compound & symmetry & functional & result \\
\hline
Sr$_2$Pt & Pnma & DFT (LDA) & E$_{form}$ -0.64 eV per atom \\
SrCuBi & P6$_3$/mmc & DFT-HSE06 & computed band gap 0.14 eV \\
Y$_2$ON & I4$_1$/amd & DFT-r2SCAN & net spin moment 0.00 μB/atom \\
Li$_2$ZnZrO$_4$ & I$\bar{4}$m2 & DFT-r2SCAN & net spin moment 0.00 μB/atom \\
Nb$_2$BAs & P6$_3$/mmc & DFT-r2SCAN & density ρ 7.57 g/cm3; E$_{compound}$ − E$_{competing}$ phases 21 meV atom⁻¹; N(E$_F$) 0.29 per eV per atom \\
Ir$_2$GeSi & Pmc2$_1$ & DFT-r2SCAN & cell volume per atom 14.9 Å³ per atom \\
FeSeS & P213 & DFT-r2SCAN & computed band gap 0.64 eV \\
TiPtGa & P6$_3$/mmc & r2SCAN+rVV10 & maximum local moment m$_{max}$ 0.39 μB; saturation magnetization 0.00 T; modulus of the electron spin polarization P(E$_F$) 0.0 %; energy of the lowest non-ferromagnetic order relative to the ferromagnetic state -8 meV per magnetic atom \\